We ran HSE06 on tetragonal CMgZn [No. 123] (2:2 superlattice) and found that its formation energy is 0.44 eV per atom. We ran r²SCAN+D3(BJ) on BaAuSi [P-6m2] (remark: doubtful: it includes the strain energy of another functional's geometry) and found that its formation energy is -0.64 eV per atom. We ran PET-OMat-S (machine-learned potential) on tetragonal AuCaCoGeSi [No. 115] (4:4 superlattice) and found that its formation energy is -0.40 eV per atom. We ran RPA@r²SCAN on trigonal CaMg2S3 [No. 164] and found that its formation energy is -2.03 eV per atom.